According to DFT (r2SCAN), tetragonal PtPdTaTi (space group No. 99) has a plasma frequency of 4.30 eV, a rms Fermi velocity of 4.73 ×10⁵ m/s, a resistivity times mean free path of 13.5 ×10⁻¹⁶ Ω m², a lowest plasma frequency of 3.38 eV, a highest plasma frequency of 4.69 eV and a resistivity times mean free path along best axis of 11.6 ×10⁻¹⁶ Ω m².
At the DFT (r2SCAN) level, trigonal Ta₂AmBa₃O₉ (space group No. 164) shows a plasma frequency of 0.85 eV, a rms Fermi velocity of 1.54 ×10⁵ m/s, a resistivity times mean free path of 157 ×10⁻¹⁶ Ω m², a lowest plasma frequency of 0.85 eV, a highest plasma frequency of 0.86 eV and a resistivity times mean free path along best axis of 152 ×10⁻¹⁶ Ω m².